Formula & System & Theory & Remark & Result \\
\hline
one additional F atom incorporated in an amorphous Ir45Ta55 matrix & in a single cell, highest saddle point of the easiest unbounded migration path, Ta neighbours at 2.03, 2.12, 2.15, 2.40 Å, ZPE-uncorrected & PBEsol on rescaled r²SCAN geometries & not checked against measurements; for H in metallic glasses such barriers are mostly above the measured ones; a learned potential made the glass & permeation activation energy (per atom, referenced to gas-phase F2) -0.26 eV \\
an extra S atom in amorphous Ti37Al27C36 & in one cell, at the highest saddle of the easiest endless path, with nearby atoms Al 2.24, Al 2.25, Al 2.35, Ti 3.14, Ti 3.14, Ti 3.28 Å away, without zero-point energy & PBEsol on rescaled r²SCAN geometries & not checked against measurements; a cell of the glass isn't fully settled; the settled glass's own saddles weren't calculated, which makes the barrier unsure; for H in metallic glasses such barriers are mostly above the measured ones; a learned potential made the glass & Ea per atom for permeation from triplet S2(g) -0.57 eV \\
an extra F atom in amorphous Al60Ti40 & in one cell, at the highest saddle of the easiest endless path, with nearby atoms Al 2.01, Al 2.04, Ti 2.06, Ti 2.26, Ti 2.30 Å away, without zero-point energy & r2SCAN & not checked against measurements; the chain of hops may not join up in DFT; for H in metallic glasses such barriers are mostly above the measured ones; a learned potential made the glass & permeation activation energy (per atom, referenced to gas-phase F2) -2.03 eV; activation energy of the diffusion coefficient 1.67 eV \\
one additional C atom incorporated in an amorphous W36Si14N50 matrix & zero-point energy omitted, average of the model structures & PBEsol on rescaled r²SCAN geometries & not checked against measurements; a cell of the glass isn't fully settled; the settled glass's own saddles weren't calculated, which makes the barrier unsure; the glass itself settled at a saddle, which makes this unsure; leaves out a cell with no converged saddle; for H in metallic glasses such barriers are mostly above the measured ones; a learned potential made the glass & activation energy for permeation per atom, referenced to carbon in diamond 3.12 eV \\
one additional F atom incorporated in an amorphous Ta50Si20N30 matrix & in one cell, at the highest saddle of the easiest endless path, with nearby atoms Ta 2.11, Ta 2.17, N 2.31, N 2.37, Ta 2.40, Ta 2.48, Ta 2.65 Å away, without zero-point energy & RPBE on rescaled r²SCAN geometries & not checked against measurements; for H in metallic glasses such barriers are mostly above the measured ones; a learned potential made the glass & permeation activation energy (per atom, referenced to gas-phase F2) -0.74 eV \\